According to transition-state theory on optB88-vdW//r²SCAN+rVV10, (cyclopentadienyl)trimethoxohafnium adsorbed on methylated a-SiO<sub>2</sub> representing SiOCH, with surface densities of 2.8 nm⁻² for Si-CH<sub>3</sub> and 1.4 nm⁻² for OH (surface cell area 1.45 nm²) (remark: not checked against measurements; one patch of a glass that a learned potential made; the slab may have a lower form) has an Arrhenius activation energy for molecular desorption (250 °C) of 1.10 eV, a lg(k<sub>des</sub>/s⁻¹), molecular desorption, T = 150 °C of 8.6, a lg(k<sub>des</sub>/s⁻¹), molecular desorption, T = 250 °C of 11.1 and a lg(k<sub>des</sub>/s⁻¹), molecular desorption, T = 350 °C of 12.8.

According to DFT (LDA), wurtzite GaN alloyed with Yb at 4.17% of the cation sites (zero pressure, one Ga<sub>46</sub>Yb<sub>2</sub>N<sub>48</sub> SQS) (remark: not checked against measurements) has a longitudinal acoustic velocity along c (open circuit) of 7.69 km s⁻¹.

According to HSE06-D3(BJ)//r²SCAN+rVV10 with a ωB97M-V cluster correction, the etch step (*Ge)(*GeH)2GeH + HF(g) + H2O(g) → (*Ge)(*GeH)GeHF + *GeH2 + H2O(g) (HF breaking the Ge-Ge chain bond, with H2O as the proton's relay) on H-terminated Ge(110) (one H per surface Ge atom) (cell area 1.36 nm²) (remark: not checked against measurements) has a co-adsorption energy of the two reactant molecules (negative if bound) of -0.64 eV, a relative energy of the separated products (separated reactants = 0) of 0.54 eV, an energy change on forming the adsorbed products from the separated reactants of 0.25 eV and an E<sub>des</sub> of the gaseous product of 0.29 eV.

According to scalar-relativistic r²SCAN, the C + Mg system (two neutral atoms in free space) (energetically most favorable electronic state identified) has a highest occupied molecular orbital (HOMO) energy at r = 0.07 Å of -9.84 eV, a highest occupied molecular orbital (HOMO) energy at r = 0.1 Å of -9.48 eV, a highest occupied molecular orbital (HOMO) energy at r = 0.125 Å of -9.34 eV, a highest occupied molecular orbital (HOMO) energy at r = 0.15 Å of -9.25 eV, a highest occupied molecular orbital (HOMO) energy at r = 0.2 Å of -9.04 eV and a highest occupied molecular orbital (HOMO) energy at r = 0.25 Å of -6.06 eV.

At the RPBE//rev-vdW-DF2 level, CH<sub>3</sub>CH(CH<sub>3</sub>)NC(CH<sub>3</sub>)NC(CH<sub>2</sub>)CH<sub>3</sub>* + O* → CH<sub>3</sub>CH(CH<sub>3</sub>)NC(CH<sub>3</sub>)NC(CH<sub>2</sub>)CH<sub>2</sub>* + OH* on Cu(111) shows an E<sub>TS</sub> − E<sub>IS</sub>, with the reactants adsorbed separately as the initial state of 0.39 eV.

According to CCSD(T)//PBE0-D3(BJ), the gas-phase reaction Al(CH3CH(CH2)CH3)2(N(CH3)2) → Al(CH3CH(CH2)CH2)(CH3CH(CH2)CH3) + HN(CH3)2 (remark: not checked against measurements) has a heat of reaction, ΔH, at 298 K of 194.9 kJ mol⁻¹.

According to BEEF-vdW on rev-vdW-DF2 geometries, an ordered monolayer of the phosphonic acid C4H11O3P (R-PO(OH)2 → RPO3H* + H*, R = butyl, H* on a surface anion) on clean anatase TiO<sub>2</sub>(101) surface (areal density 3.45 nm⁻², 2-molecule supercell) (remark: not checked against measurements) has a monolayer formation energy per molecule from the uncoated substrate and the vapor (negative values favorable) of -1.89 eV.

According to transition-state theory with Eckart tunneling on CCSD(T)//ωB97X-D3(BJ), the insertion SiH<sub>2</sub>Cl<sub>2</sub>(g) + SiH<sub>2</sub>(g) → SiH<sub>2</sub>ClSiH<sub>2</sub>Cl(g) (remark: the same calculation in ωB97M-V missed its lab check on rates; overstated, as the saddle lies below the reactants; may be far slower at low pressure) has a log10 rate constant (cm3 molecule-1 s-1, 100 °C, high-P limit) of -11.2, a log10 rate constant (cm3 molecule-1 s-1, 200 °C, high-P limit) of -11.7, a log10 rate constant (cm3 molecule-1 s-1, 300 °C, high-P limit) of -12.0 and a log10 rate constant (cm3 molecule-1 s-1, 400 °C, high-P limit) of -12.2.

At the a collision-limit estimate on ωB97M(2)//PBE0-D3(BJ) level, the gas-phase reaction GeCl3(NC4H8) → GeCl3 + NC4H8 (NC4H8: pyrrolidino) (remark: not checked against measurements) shows a log10 of an upper bound on the high-pressure rate constant in s⁻¹ at 200 °C of -14.5, a log10 of an upper bound on the high-pressure rate constant in s⁻¹ at 300 °C of -8.5 and a log10 of an upper bound on the high-pressure rate constant in s⁻¹ at 400 °C of -4.2.

According to r²SCAN+rVV10//PBE0-D3(BJ), the gas-phase reaction Al(Me-amd)(C2H5)2 → AlH(Me-amd)(C2H5) + C2H4 (Me-amd: N,N'-dimethylacetamidinate) (remark: the same calculation in ωB97M-V missed its lab check on main-group barriers) has an activation enthalpy at 298 K (one step) of 185.2 kJ mol⁻¹.

According to transition-state theory on rev-vdW-DF2//r²SCAN+rVV10, the reaction Si-H* + HfCl4 → Si-Cl* + HfHCl3 at a full inhibitor layer of butylphosphonic acid (bound by BuPO3H2 + H* → PC4H10O3* + H2; 5.1 per nm²) on Si(100)-(2×1), with one H on each dimer atom (1.18 nm² cell, gas at 10 Pa) (remark: not checked against measurements; no saddle was found; the products lie above the transition state; with estimated vibrations) has a log10(r<sub>net</sub> / s⁻¹) per site at 150 °C, competing reactions neglected of -24.0, a log10(r<sub>net</sub> / s⁻¹) per site at 250 °C, competing reactions neglected of -18.5 and a log10(r<sub>net</sub> / s⁻¹) per site at 350 °C, competing reactions neglected of -14.8.

At the harmonic transition-state theory on rev-vdW-DF2 level, the reaction Mo(CH2CHCH2)Cp(CO)2* → MoCp(CO)2* + CH2CHCH2* on Mo(321) (remark: this method missed its lab check on barriers; the barrier may be far too high, as the path may not begin at the reactant's lowest pose; no saddle was found on the path) shows a log₁₀ of the forward rate constant k<sub>f</sub> (s⁻¹) at 200 °C of 1.9, a log₁₀ of the forward rate constant k<sub>f</sub> (s⁻¹) at 300 °C of 4.1, a log₁₀ of the forward rate constant k<sub>f</sub> (s⁻¹) at 400 °C of 5.6, a lg(k<sub>rev</sub>/s⁻¹) at 300 °C, site-normalised, unit coverages of -6.0 and a log10 of the reactive sticking probability at 300 °C of 0.0.